Compound & Space group & Functional & Calculated Eg [eV] \\
\hline
Tl3FeI2F4 & P4/mmm, No. 123 & HSE & 1.61 \\